DFT results

* (11-20) AsGaInSb surface (R3m), thickness t = 4.3 Å: PET-OMAD-S (machine-learned potential) surface energy 0.36 J/m²
* (010) BaGe4Rh4Sr surface (C2/m), thickness t = 8.4 Å: PBE workfunction 3.79 eV
* (110) Cl2ILi3 surface (I4/mmm), thickness t = 13.7 Å: LAK calculated Eg 5.41 eV
* (100) O4TiV surface (Cmmm), thickness t = 13.0 Å: PBE near-Fermi-level density of states (DOS, window half-width ≈ 0.2 eV) 0.271 states/eV per atom, spin polarization around the Fermi energy 99.43 %, highest spin moment of any atom 0.957 μ_B
* (100) O6Sr2TiZr surface (I4/m), thickness t = 11.2 Å: LDA+U E_vac − E_CBM 2.92 eV
* Hf2TiY2Zr3 (Fmm2): PBE volume 24.2 A^3/atom
* GaInSeTe (R3m), 2D slab, 1 ML: HSE06@PBE calculated Eg 1.08 eV
* Pt2Si (I4/mmm), gold substitutional on platinum, 1 of 16 replaced: PW91 (remark: doubtful: it includes the strain energy of another functional's geometry) substitution energy 1.33 eV
* MoTe4W, 2D slab: PBEsol IP 4.84 eV
* (001) Nb5Te4 surface (I4/m), thickness t = 3.6 Å: r²SCAN (remark: doubtful: it includes the strain energy of another functional's geometry) surface energy 1.05 J/m²
* InSbSeTe2 (R3m), sheet, 2 layers: r²SCAN (remark: doubtful) E_vac − E_CBM 4.25 eV
* (001) MgO6Ta2 surface (P42/mnm), thickness t = 13.8 Å: HSE06@PBE IP 8.75 eV
* AlAs2Ga (P3m1), neutral arsenic on the gallium site (site 1 of 3), 48 atoms/cell: PBE (remark: doubtful) total magnetic moment per cell 0.009 μ_B
* NbWS4 (Cm), sheet, 1 layer: PBE+D3(BJ) near-Fermi-level density of states (DOS, window half-width ≈ 0.2 eV) 0.486 states/eV per atom
* NbS2 (P42/mnm): PBEsol near-Fermi-level density of states (DOS, window half-width ≈ 0.2 eV) 0.503 states/eV per atom
* (11-20) AlAs3Ga2 surface (P3m1), thickness t = 8.1 Å: PBE E_vac − E_CBM 3.99 eV
* S7SeSn2Zr2 (Cm), neutral tin on the sulfur site (site 2 of 5), 24 atoms/cell: r²SCAN (remark: doubtful) calculated width of the largest electronic gap close to EF 0.418 eV
* (110) zinc-blende AsGa surface, thickness t = 10.0 Å: PBE+SOC IP 4.80 eV; vs measured: ionisation energy 5.48 eV (single crystal, (110) face, 1x1 surface)
* (100) O6SnSr2Ti surface (I4/m), thickness t = 11.2 Å: PBEsol ⟨dNN⟩ 2.043 Å, slab thickness d between the centres of the outermost atoms 10.59 Å, minimum interatomic distance 1.750 Å
* BiSbSeTe2 (C2/m), 2D slab, 1 ML: PBE+D3(BJ) E_form -0.16 eV/atom
* AlMoW2 (Imm2): WC near-Fermi-level density of states (DOS, window half-width ≈ 0.4 eV) 0.636 states/eV per atom
* Ag2AlGaS4 (I-4), neutral silver on the sulfur site, 32 atoms/cell: PBEsol total magnetic moment per cell 0.980 μ_B, highest spin moment of any atom 0.084 μ_B
* AgCu2Sn (Cmcm), neutral tin vacancy, 32 atoms/cell: PBEsol mean radial displacement of the defect's first coordination shell (positive outward) -0.093 Å, displacement d_max of the most displaced host atom 0.301 Å
* Ge2La2PtZn (P-6m2): AM05 near-Fermi-level density of states (DOS, window half-width ≈ 0.4 eV) 0.625 states/eV per atom
* Cu3Ni (Pmmm): PBEsol E_form 0.01 eV/atom
* SbPbAsO6 (P312), (11-20) surface, 5.2 Å film: HSE06@PBE E_vac − E_CBM 3.16 eV
* (100) Mg5O6Zn surface (C2/m), thickness t = 9.0 Å: PBE E_vac − E_CBM 2.84 eV
* NbZrCN (P3m1): PBE c33 545.1 GPa, c44 108.7 GPa
* S2Se2SnTi, 2D slab: WC (remark: doubtful) workfunction 5.65 eV
* NbP2Ta (Pc), neutral tantalum on the niobium site, 32 atoms/cell: PBEsol mean radial displacement of the defect's first coordination shell (positive outward) -0.001 Å, displacement d_max of the most displaced host atom 0.005 Å
* Al2Cu3Ni3 (P-4m2), neutral copper vacancy (next to 4 Al, 2 Cu and 6 Ni), vs. pure elements, 32 atoms/cell: PBEsol formation energy E_f 1.33 eV
* (11-20) CGe2Si surface (R3m), thickness t = 7.1 Å: rSCAN (remark: doubtful: it includes the strain energy of another functional's geometry) surface energy 1.04 J/m²